Computed values

TPSSh predicts that dialuminum tritelluride (Cc, No. 9) (under 1 GPa) has a calculated min. direct gap of 2.172 eV. Experiment gives Al2Te3 (hexagonal, P63mc) at ambient pressure a band gap of 2.2 eV.
DFT (r2SCAN) predicts that GaPSSe3 (P1, No. 1) (+1% equibiaxial strain in (001)) has a lowest Γ-point phonon frequency excluding acoustic modes (imaginary reported as negative) of 59.88 cm^-1, an average ε_∞ of 5.993 and a mean long-wavelength refractive index of 2.448.
PET-MAD-S 1.6 (machine-learned potential) predicts that ordered K1.5Na0.5N2I (Cm, No. 8) has a mean atomic volume of 27.0 Å3/atom.
DFT (r2SCAN) gives BeCsAs (P63/mmc, No. 194) (remark: doubtful) a static dielectric constant of 10.9.
DFT (r2SCAN) gives ordered Si1.5Ge0.5C (I-4m2, No. 119) (+1.5% equibiaxial strain in (100)) a c-axis length of 14.90 Å, a ρ of 3.729 g cm⁻³, an average distance from each atom to its closest neighbor of 2.003 Å, a shortest Ge nearest-neighbour distance of 2.310 Å, a distance from Ge to its farthest first-shell neighbor of 2.323 Å and an out-of-plane strain ε_⊥ for the (100) orientation of -1.263 %.
r2SCAN+D3(BJ) predicts that ScLuTe2BrCl (Pmm2, No. 25) (remark: without LO-TO splitting) has a highest phonon wavenumber at q = 0 (without LO–TO splitting) of 276 cm^-1.
GFN1-xTB (tight binding) gives Zr3SSe5 (P3m1, No. 156) (remark: doubtful: it relaxed to a cell whose proportions differ from the given one's by over 8%) a calculated energy band gap of 0.08 eV.
DFT (PBEsol) gives Cu6PtIrRh4 (Cm, No. 8) an E_form of 0.08 eV atom⁻¹.
rVV10 predicts that Sn3CuO4 (Pmm2, No. 25) has a compression modulus of 36 GPa.
PET-OMat-S (machine-learned potential) gives ordered Ge0.5Sn0.5VC (P3m1, No. 156) (lattice parameters set to GeSi2C2Sn values) (remark: without LO-TO splitting) a highest phonon wavenumber at q = 0 (without LO–TO splitting) of 637 cm^-1.
DFT (LDA) gives Cr2Pt (Fd-3m) (remark: without LO-TO splitting) a highest phonon wavenumber at q = 0 (without LO–TO splitting) of 300 cm^-1.
hybrid DFT (HSE06) gives InKSiGeO6 (C2, No. 5) a conduction-band effective mass of 0.39 m_0.